DFT results

* trigonal Cd$_{3}$Si$_{8}$C$_{8}$ in P3m1, #156: DFT-PBEsol mass per unit volume 4.81 g/cc, D(E$_{F}$) 0.05 per eV per atom
* trigonal NbTa$_{2}$S$_{6}$ in P-31m, #162: optB86b-vdW mass per unit volume 6.23 g/cc, energy above the lowest-energy combination of other phases 22 meV per atom, D(E$_{F}$) 0.54 per eV per atom
* trigonal W$_{2}$LiN$_{4}$H$_{3}$ in P3m1, #156: vdW-DF3-opt2 mass per unit volume 8.41 g/cc, energy above the lowest-energy combination of other phases 0 meV per atom
* LiSi2P5 in C2/m: r²SCAN+rVV10 mass per unit volume 2.23 g/cc, cohesive energy (E$_{coh}$) 3.89 eV/atom
* hexagonal beryllium diboride in P6$_{3}$/mmc, #194: DFT (r2SCAN) mass per unit volume 2.62 g/cc, cohesive energy (E$_{coh}$) 5.25 eV/atom, D(E$_{F}$) 0.031 per eV per atom; vs expt.: BeB2 (phase not stated): density 2.42 g/cm³ (pycnometry)
* monoclinic Ge$_{2}$SiO$_{7}$B in P2, #3: r²SCAN+rVV10 mass per unit volume 2.98 g/cc, cohesive energy (E$_{coh}$) 5.75 eV/atom
* orthorhombic Zn$_{2}$Ge$_{2}$As$_{3}$P in Fmm2, #42: r²SCAN+D4 mass per unit volume 5.12 g/cc, energy above the lowest-energy combination of other phases 30 meV per atom
* tetragonal BeLi$_{6}$O$_{4}$ in P-4m2, #115: DFT (r2SCAN) mass per unit volume 2.27 g/cc, energy above the lowest-energy combination of other phases 152 meV per atom, cohesive energy (E$_{coh}$) 4.25 eV/atom
* tetragonal Be$_{2}$AuHf$_{2}$ in P4/mbm, #127: DFT (r2SCAN) mass per unit volume 12.62 g/cc, energy above the lowest-energy combination of other phases -69 meV per atom, cohesive energy (E$_{coh}$) 5.22 eV/atom, D(E$_{F}$) 0.38 per eV per atom
* monoclinic HgF$_{2}$·2H$_{2}$O in C2/m, #12: optB86b-vdW mass per unit volume 4.97 g/cc, energy above the lowest-energy combination of other phases 34 meV per atom; vs expt.: HgF2(H2O)2 (orthorhombic): density 5.72 g/cm³
* Pb2LuSbO6 in C2/m: DFT (r2SCAN) mass per unit volume 9.57 g/cc, cohesive energy (E$_{coh}$) 5.01 eV/atom
* tetragonal Fe$_{2}$ThC$_{2}$ in I4/mmm, #139: DFT (r2SCAN) mass per unit volume 10.27 g/cc, cohesive energy (E$_{coh}$) 6.15 eV/atom, D(E$_{F}$) 0.476 per eV per atom
* Tl3AgTe2 in P21/c: r²SCAN+rVV10 mass per unit volume 8.84 g/cc, energy above the lowest-energy combination of other phases -1 meV per atom, cohesive energy (E$_{coh}$) 2.83 eV/atom
* orthorhombic SnCs$_{2}$Sb$_{2}$ in Ibam, #72: r²SCAN+rVV10 mass per unit volume 4.49 g/cc, energy above the lowest-energy combination of other phases -2 meV per atom, cohesive energy (E$_{coh}$) 2.65 eV/atom
* ZnAl3HfN5 in R3m: r²SCAN+rVV10 mass per unit volume 5.89 g/cc, energy above the lowest-energy combination of other phases 87 meV per atom, cohesive energy (E$_{coh}$) 5.77 eV/atom
* ScOs in Pm-3m: DFT (r2SCAN) mass per unit volume 11.87 g/cc, cohesive energy (E$_{coh}$) 6.42 eV/atom, D(E$_{F}$) 1.13 per eV per atom
* γ-cuprous bromide in F-43m, #216: DFT (r2SCAN) mass per unit volume 5.27 g/cc, cohesive energy (E$_{coh}$) 2.94 eV/atom; vs expt.: density 5.17 g/cm³ (zincblende), cohesive energy 132.8 kcal/mol, or 2.879 eV per atom
* Na2NiO2 in Immm: r²SCAN+rVV10 mass per unit volume 3.79 g/cc, energy above the lowest-energy combination of other phases 8 meV per atom, cohesive energy (E$_{coh}$) 3.98 eV/atom
* MgBe2Cl6 in C2/c: r²SCAN+rVV10 mass per unit volume 2.33 g/cc, cohesive energy (E$_{coh}$) 3.78 eV/atom
* orthorhombic ZnCu$_{2}$GeTe$_{4}$ in Pmm2, #25: r²SCAN+rVV10 mass per unit volume 5.99 g/cc, energy above the lowest-energy combination of other phases 32 meV per atom, cohesive energy (E$_{coh}$) 3.19 eV/atom, D(E$_{F}$) 0.13 per eV per atom; vs expt.: ZnCu2GeTe4 (stannite, I-42m): density 6.067 g/cm³ (300 K, X-ray)
* trigonal HfPtSe$_{2}$S$_{2}$ in P-3m1, #164: r²SCAN+D4 mass per unit volume 7.26 g/cc, energy above the lowest-energy combination of other phases 6 meV per atom
* cubic SnSr$_{3}$N in Pm-3m, #221: r²SCAN+rVV10 mass per unit volume 4.64 g/cc, energy above the lowest-energy combination of other phases 10 meV per atom, cohesive energy (E$_{coh}$) 3.64 eV/atom, D(E$_{F}$) 0.76 per eV per atom
* orthorhombic Pb$_{3}$O$_{5}$C in Pnma, #62: DFT (r2SCAN) mass per unit volume 8.07 g/cc, energy above the lowest-energy combination of other phases 13 meV per atom, cohesive energy (E$_{coh}$) 4.75 eV/atom
* orthorhombic nickel diphosphide in Pnnm, #58: DFT (r2SCAN) mass per unit volume 4.87 g/cc, cohesive energy (E$_{coh}$) 4.24 eV/atom, D(E$_{F}$) 0.187 per eV per atom; vs expt.: NiP2 (phase not stated): density 4.7 g/cm³ (synthesised at 65 kbar)